Computed values

The (110) surface plane of thortveitite-type In₂Ge₂O₇ in C2/m (5.3 Å thick film) was studied in DFT-PBE, where its surface energy σ equals 0.80 J/m2.
The (10-11) surface plane of Mn₄Cu in R-3m (4.2 Å thick film) was studied in DFT-PBEsol (remark: doubtful), where its surface energy σ equals 3.16 J/m2.
Within MACE-MPA-0 (machine-learned potential), the (110) surface of TiTaNbC3 in I4mm (4.4 Å film) is found to have a surface energy σ of 2.01 J/m2.
The (111) surface plane of face-centered cubic Ru (4.4 Å thick film) was studied in MACE-MPA-0 (machine-learned potential), where its surface energy σ equals 2.15 J/m2.
Within optB86b-vdW, the (100) surface of NiSi2P3 in Imm2 (10.5 Å film) (remark: doubtful: it includes the strain energy of another functional's geometry) is found to have a surface energy σ of 1.13 J/m2.
Within DFT-r2SCAN, the (001) surface plane of rock-salt KCl in Fm-3m (9.4 Å thick film) (remark: doubtful: it includes the strain energy of another functional's geometry) is found to have a surface energy σ of 0.15 J/m2. In experiments on the (001) surface of KCl (Fm-3m), the surface energy is 0.11 J/m² (single crystal, (001) face, 298 K, in air, cleavage).
The (100) surface plane of NaLiAsPN₄ in I-4 (12.4 Å thick film) was studied in DFT-PBEsol, where its surface energy σ equals 1.76 J/m2.
The (001) surface of TiO2 in Pnma (4.5 Å film) was studied in TPSS (remark: doubtful: it includes the strain energy of another functional's geometry), where its surface energy σ equals 0.69 J/m2. Experiment gives TiO2 (rutile, P42/mnm) a mean surface energy of 2.2 J/m² (surface enthalpy).
Within DFT-PBE, the (100) surface plane of W₂Mo in C2/m (14.3 Å thick film) is found to have a surface energy σ of 3.64 J/m2.
The (110) surface plane of Co₂GaAl in P4/mmm (4.0 Å thick film) was studied in MACE-MPA-0 (machine-learned potential), where its surface energy σ equals 1.83 J/m2.
Within PET-OMAD-S (machine-learned potential), the (11-20) surface of TiNb4AlC2 in P-6m2 (7.7 Å film) is found to have a surface energy σ of 2.65 J/m2.
The (100) surface plane of PtNiAlAs in Pmn2₁ (5.6 Å thick film) was studied in DFT-PBE, where its surface energy σ equals 1.22 J/m2.
The (11-20) surface plane of HfSiC₂ in P3m1 (6.6 Å thick film) was studied in DFT-PBEsol, where its surface energy σ equals 1.71 J/m2.
The (010) surface plane of Hf₄CN₃ in C2/m (6.5 Å thick film) was studied in DFT-PBE, where its surface energy σ equals 2.99 J/m2.
The (11-20) surface plane of 9R-ZnS in R3m (3.7 Å thick film) was studied in DFT (LDA), where its surface energy σ equals 0.53 J/m2.
The (0001) surface plane of geikielite (MgTiO₃) in R-3 (13.9 Å thick film) was studied in DFT-PBEsol, where its surface energy σ equals 1.10 J/m2.